| Crystal | Symmetry | System | Theory | Remark | Result |
|---|---|---|---|---|---|
| rutile SnO2 | P42/mnm | Co on Sn's site, neutral, 1 unpaired electron | PBEsol (partly with r2SCAN force constants) + T-matrix | not checked against measurements; leaves out scattering by the defect's spin or reorientation; sensitive to a small gap between the defect's levels | lowest-lying phonon scattering resonance frequency, phase-shift derived, sharp or broad 4.2 THz |
| amorphous mixed oxide of indium, gallium and zinc in the atomic proportions 1:1:2 | - | Zn atom (bonded to 4 O at 1.98 to 2.02 Å), defect-free quenched configuration #8 | LAK on r2SCAN geometries | such values missed their lab check; a learned potential made the glass | zinc-67 quadrupolar coupling C_Q -11.6 MHz |